DFT results

amorphous In-Ga-Zn oxide (In:Ga:Zn = 2:1:2), Zn atom (bonded to 4 O; 2.32 Å from the defect) at an O vacancy (charge 0; the missing O was bonded to 1 In and 3 Zn; nearest metals Zn at 1.5 Å, In at 1.9 Å, Zn at 2.3 Å, Zn at 2.5 Å and Zn at 3.7 Å)
functional: LAK on r2SCAN geometries
remark: such values missed their lab check; a learned potential made the glass
⁶⁷Zn NQCC (C_Q): -21.7 MHz

a C dangling bond (backed by three Si) with As in place of the C near the interface of SiO2 on the polar faces of 4H-SiC, 1.0 Å into the 4H-SiC from interface 2, the C face, (000-1), of 4H-SiC against SiO2
functional: r²SCAN
remark: one site in one model; the same calculation in HSE06 missed its lab check
+1/0 CTL referenced to the 4H-SiC VBM: 0.00 eV

cubic magnesium cadmium telluride (Mg₃CdTe₄) (P-43m), C_Mg defect, an ordered alloy
functional: r2SCAN+rVV10 with HSE06 band edges
remark: such peaks were too low in GaN
emission peak energy for radiative electron capture in charge state +1: 1.36 eV

oxygen vacancy near the a-SiO₂/β-Ga₂O₃(-201) interface, 0.9 Å into the β-Ga2O3 from interface 2, total charge +1, reaction: H in the O vacancy → the vacancy + H on a nearby anion
functional: HSE
remark: one path at one site in one model; the products have a lower arrangement; not checked against measurements
barrier height for the reverse reaction: 0.51 eV
reaction energy, ΔE: 1.03 eV

WOCl₄* → WCl₄* + O* on I-precovered, Si-terminated tetragonal WSi₂(112) (5.6 I/nm²), 1.24 nm² cell
functional: harmonic transition-state theory on optB88-vdW//rev-vdW-DF2
remark: the same calculation in rev-vdW-DF2 missed its lab check on clean surfaces' barriers; the surface itself rearranges; the layer rearranges into a higher form than its reference, and a lower one may exist; the layer has a lower arrangement that the search missed; the barrier may be too high, as the path starts above the reactants' lowest state; may include a further rebuilding of the surface; may be too fast, as any rise to the separated fragments isn't counted
decadic logarithm of the forward rate coefficient in s⁻¹ at 200 °C: 0.4
decadic logarithm of the forward rate coefficient in s⁻¹ at 300 °C: 2.6
decadic logarithm of the forward rate coefficient in s⁻¹ at 400 °C: 4.0

cubic cobalt silicide (CoSi) (P2₁3), B20 structure, in tension along [100], other stresses relaxed
functional: GGA-PBEsol
remark: not checked against measurements
engineering strain at the peak of the tensile stress–strain curve: 25 %

intermediate of the gas-phase ligand exchange Ni(EtCp)2 + Al(CH3)3 → Ni(EtCp)(CH3) + Al(EtCp)(CH3)2, triplet, with both the old and the new bonds
functional: PW6B95-D3(BJ)//ωB97X-D3(BJ)
remark: not checked against measurements
relative enthalpy at 298 K (vs. separated reactants): 7.2 kJ/mol

V_N with F added near the fully strained Al₀.₂₅Ga₀.₇₅N/GaN(0001) interface, 1.0 Å into the Al0.25Ga0.75N from interface 1, the Ga face, (0001), of GaN against Al0.25Ga0.75N
functional: HSE
remark: one site in one model; a metastable level; this method missed its lab check
ε(+2/+1) − E_VBM, GaN: 2.96 eV
ε(+1/0) − E_VBM, GaN: 2.52 eV

NH₂/OH/NH-terminated a-Si₂N₂O (1.7, 3.4 and 3.4 groups/nm², respectively), etch step (*NH)(*O)Si(OH)2 + H2O(g) → (*O)Si(OH)3 + *NH2 (H2O breaking the Si-N back bond, with a neighbouring group of the surface as the proton's relay; once the site has reacted with 1 H2O), at the Si that starts bonded to O at 1.62, O at 1.63, O at 1.66 and N at 1.71 Å, whose 1.71 Å bond breaks, 1.18 nm² cell
functional: r2SCAN+rVV10
remark: this method missed its lab check on barriers; its edge-sharing tetrahedra may be unusually reactive; one patch of a glass that a learned potential made; one site of one small amorphous model; the surface is metastable, as it has a lower form
activation energy from the adsorbed state: 2.29 eV
transition state energy E_TS referenced to the free reactants: 1.54 eV
energy barrier for the reverse reaction: 0.68 eV

amorphous In-Ga-Zn oxide (In:Ga:Zn = 5:1:6), Zn atom (bonded to 4 O; 3.68 Å from the defect) at an O vacancy (charge +2; the missing O was bonded to 1 In, 1 Ga and 2 Zn; nearest metals Zn at 1.9 Å, Zn at 2.2 Å, Ga at 2.4 Å, In at 2.6 Å and Zn at 3.1 Å)
functional: r²SCAN
remark: such values missed their lab check; a learned potential made the glass
⁶⁷Zn NQCC (C_Q): 28.8 MHz
asymmetry parameter of the nuclear quadrupole interaction: 0.45

Si(100)-(2×1), with one I on each dimer atom, etch step (*Si)2(*SiI)SiI + HCl(g) → (*Si)2SiICl + *SiHI (HCl breaking the Si-Si dimer bond), 1.18 nm² cell
functional: r2SCAN+rVV10
remark: this method missed its lab check on barriers; includes the strain of a crowded layer
activation energy from the adsorbed state: 2.63 eV
transition state energy E_TS referenced to the free reactants: 2.41 eV
energy barrier for the reverse reaction: 1.26 eV

substitutional Si on the Ge site in a freestanding puckered GeSe monolayer
functional: dielectric-dependent range-separated hybrid r2SCAN
remark: such values missed their lab check
(1+/0) donor level above the valence band: 0.30 eV
donor ionization energy (1+/0): 2.36 eV
(+1/0) charge transition level relative to the vacuum level: -5.22 eV